Simulation summary

compound; system; functional; remark; E_TS(covered) − E_TS(clean), both relative to the gas phase [eV]
fragmentation of surface-bound Si3H8 into surface-bound SiH3SiH2 and SiH3 on silicon-terminated Mo3Si(110) with 8.9 predeposited silicon atoms per square nanometer; 1.35 nm² cell; optB88-vdW//rev-vdW-DF2; "the same calculation in rev-vdW-DF2 missed its lab check on clean surfaces' barriers; it binds differently on the clean surface"; 1.72
reaction MoO2(acac)2* → MoO2(CH3C(O)CC(CH3)O)(acac)* + H* on Mo(110) precovered with 14.3 Zn per nm²; 1.75 nm² cell, acac: acetylacetonate; r2SCAN+rVV10//rev-vdW-DF2; "the same calculation in rev-vdW-DF2 missed its lab check on clean surfaces' barriers; it binds differently on the clean surface"; 5.76
reaction HCOOH* → HCO* + OH* on Ru(0001) precovered with 3.1 Me-amd per nm²; 1.59 nm² cell, Me-amd: N,N'-dimethylacetamidinate; optB88-vdW//rev-vdW-DF2; "the same calculation in rev-vdW-DF2 missed its lab check on clean surfaces' barriers; it binds differently on the clean surface; the clean surface's cell may differ in width"; 0.56
reaction RhCp(CO)2* → Rh(CO)2* + (Cp)* on Rh(211) precovered with 11.2 H per nm²; 1.78 nm² cell; optB88-vdW//rev-vdW-DF2; "the same calculation in rev-vdW-DF2 missed its lab check on clean surfaces' barriers; only an estimate, as no saddle converged; the clean surface's value is doubtful"; 1.65
Al(CH3)2Cl* → Al(CH3)2* + Cl* step on Al-terminated Al3Ti(110) at a N(CH3)2 precoverage of 3.6 nm⁻²; 1.4 nm² cell; RPBE//rev-vdW-DF2; "the layer rearranges into a higher form than its reference, and a lower one may exist; it binds differently on the clean surface; the clean surface's value is doubtful"; 1.41
the reaction SiH2Cl2* → SiH2Cl* + Cl* on Ni/Si-terminated NiSi(111) precovered with 1.9 (Cp) per nm²; 1.54 nm² cell; r2SCAN+rVV10//rev-vdW-DF2; "the same calculation in rev-vdW-DF2 missed its lab check on clean surfaces' barriers; getting through the layer probably has a higher barrier; only an estimate, as no saddle converged; the clean surface's cell may differ in width; the clean surface's value is doubtful; it binds differently on the clean surface; the top lies below the separated reactants or products"; -0.36
elementary step AlCl3* → AlCl2* + Cl* on Al3Sc(111) (Al/Sc termination) precovered with 3.0 cyclopentadienyl (Cp) per nm²; 2.03 nm² cell; r2SCAN+rVV10//rev-vdW-DF2; "the same calculation in rev-vdW-DF2 missed its lab check on clean surfaces' barriers; the saddle has no imaginary mode on a rigid slab; the surface itself rearranges; may include a further rebuilding of the surface; the clean surface's cell may differ in width"; 0.61
dissociation of adsorbed Co(CO)3(NO) into adsorbed Co(CO)3 and NO on Si-terminated CoSi2(111) with 8.1 preadsorbed Cl atoms per nm²; 1.12 nm² cell; rev-vdW-DF2; "this method missed its lab check on clean surfaces' barriers; the surface itself rearranges; the clean surface's value is doubtful; only an estimate, as no saddle converged"; 2.14
reaction Pt(CH3)3(Cp)* → Pt(CH3)3* + (Cp)* on Si-terminated PtSi(011) (axes b < a < c) precovered with 17.7 Pt per nm²; 1.58 nm² cell; RPBE//rev-vdW-DF2; "the barrier may be far too high, as the path may not begin at the reactant's lowest pose; the surface itself rearranges; the clean surface's value is doubtful; it binds differently on the clean surface"; -0.19
reaction H2* → 2 H* on Al-terminated γ-TiAl(110) precovered with 7.3 I per nm²; 1.37 nm² cell; r2SCAN+rVV10//rev-vdW-DF2; "the same calculation in rev-vdW-DF2 missed its lab check on clean surfaces' barriers; the surface itself rearranges; counts from the reactant's rearranged layer; the search may have missed a lower arrangement of the layer; may include a further rebuilding of the surface; the saddle is mainly another motion than the bond's breaking; the slab's lower magnetic state isn't used; it binds differently on the clean surface"; -0.08
the reaction SiH3CH3* → CH3* + SiH3* on Ni-terminated δ-Ni2Si(100) (axes b < a < c) precovered with 5.7 Cl per nm²; 1.05 nm² cell; r2SCAN+rVV10//rev-vdW-DF2; "the same calculation in rev-vdW-DF2 missed its lab check on clean surfaces' barriers; the layer rearranges into a higher form than its reference, and a lower one may exist; the barrier may be too low, as DFT didn't follow the whole path; the clean surface's value is doubtful"; 0.82
bond scission step AlH(CH3)2* → Al(CH3)2* + H* on the Al/Rh-terminated (110) facet of RhAl decorated with Al adatoms at 15.8 nm⁻²; 1.01 nm² cell; RPBE//rev-vdW-DF2; "the surface itself rearranges; the clean surface was searched harder than the layer; the clean surface's value is doubtful"; 1.12
reaction Al(CH3)3* → Al(CH3)2* + CH3* on Al/Ni-terminated NiAl(110) precovered with 2.4 dmap per nm²; 1.64 nm² cell, dmap: 1-dimethylamino-2-propoxide; r2SCAN+rVV10//rev-vdW-DF2; "the same calculation in rev-vdW-DF2 missed its lab check on clean surfaces' barriers; the layer has a lower arrangement that the search missed; the saddle has no imaginary mode on a rigid slab; it binds differently on the clean surface; the clean surface's cell may differ in width"; 0.67
decomposition of SiH4* to SiH3* + H* over silicon-terminated TaSi2(10-12) with preadsorbed fluorine (19.6 atoms/nm²); 1.53 nm² cell; r2SCAN+rVV10//rev-vdW-DF2; "the same calculation in rev-vdW-DF2 missed its lab check on clean surfaces' barriers; the layer has a lower arrangement that the search missed; the surface itself rearranges; may include a further rebuilding of the surface; only an estimate, as no saddle converged; a reactant or product has no intact minimum; it binds differently on the clean surface"; 3.05
reaction Ir(C2H4)2(acac)* → Ir(C2H4)(acac)* + C2H4* on Ir(111) precovered with 7.4 O per nm²; 1.61 nm² cell, acac: acetylacetonate; optB88-vdW//rev-vdW-DF2; "the same calculation in rev-vdW-DF2 missed its lab check on clean surfaces' barriers; the clean surface's value is doubtful; it binds differently on the clean surface"; 1.36
the reaction Si3H8* → SiH3SiH2SiH2* + H* on Si-terminated C54-TiSi2(111) precovered with 3.7 N(CH3)2 per nm²; 1.36 nm² cell; rev-vdW-DF2; "this method missed its lab check on clean surfaces' barriers; the surface itself rearranges; the layer rearranges into a higher form than its reference, and a lower one may exist; it binds differently on the clean surface"; 1.10
MoCl4–O bond-breaking step MoOCl4* → MoCl4* + O* on Si-terminated t-MoSi2(112) with 3.2 N(CH3)2 nm⁻² preadsorbed; 1.24 nm² cell; r2SCAN+rVV10//rev-vdW-DF2; "the same calculation in rev-vdW-DF2 missed its lab check on clean surfaces' barriers; only an estimate, as no saddle converged; the clean surface's value is doubtful"; 0.26
the reaction SiH3CH3* → SiH2CH3* + H* on Co/Si-terminated CoSi(100) precovered with 2.6 acac per nm²; 1.56 nm² cell, acac: acetylacetonate; rev-vdW-DF2; "this method missed its lab check on clean surfaces' barriers; it binds differently on the clean surface; the clean surface's cell may differ in width; the top lies below the separated reactants or products"; 0.76
decomposition of Al(CH3)2Cl* to Al(CH3)2* + Cl* over aluminum-terminated Al3Ta(110) with preadsorbed bromine (7.2 atoms/nm²); 1.4 nm² cell; RPBE//rev-vdW-DF2; "the layer has a lower arrangement that the search missed; the surface itself rearranges; counts from the reactant's rearranged layer; may include a further rebuilding of the surface; the clean surface was searched harder than the layer; it binds differently on the clean surface; the clean surface's value is doubtful"; 1.01
adsorbed Ni(CO)4 splitting into adsorbed Ni(CO)3 and adsorbed CO on the Si-terminated (111) facet of NiSi2, precovered with 5.2 CH3 nm⁻²; 1.15 nm² cell; optB88-vdW//rev-vdW-DF2; "the same calculation in rev-vdW-DF2 missed its lab check on clean surfaces' barriers; it binds differently on the clean surface"; 0.14
reaction Ru(tmm)(CO)3* → Ru(tmm)(CO)2* + CO* on Al-terminated RuAl(100) precovered with 1.9 tmm per nm²; 1.61 nm² cell, tmm: trimethylenemethane; optB88-vdW//rev-vdW-DF2; "the same calculation in rev-vdW-DF2 missed its lab check on clean surfaces' barriers; it binds differently on the clean surface"; -0.13
reaction H2* → 2 H* on Si-terminated IrSi(011) (axes b < a < c) precovered with 15.3 Si per nm²; 1.57 nm² cell; optB88-vdW//rev-vdW-DF2; "the same calculation in rev-vdW-DF2 missed its lab check on clean surfaces' barriers; the layer is metastable; the clean surface was searched harder than the layer; the clean surface's value is doubtful"; 0.14
the reaction AlH(CH3)2* → AlH(CH3)* + CH3* on Al-terminated θ-CuAl2(001) precovered with 9.6 Cl per nm²; 1.46 nm² cell; optB88-vdW//rev-vdW-DF2; "the same calculation in rev-vdW-DF2 missed its lab check on clean surfaces' barriers; the layer has a lower arrangement that the search missed; the barrier may be too high, as the path starts above the reactants' lowest state; the surface itself rearranges; the layer rearranges into a higher form than its reference, and a lower one may exist; may include a further rebuilding of the surface; it binds differently on the clean surface"; 1.20